First-principles data

When Ir(CO)₄ → Ir(CO)₃ + CO (gas phase) is calculated with r2SCAN-D4//ωB97X-D3(BJ) (remark: not checked against measurements), the energy required to break the bond at T = 0 K is 1.64 eV.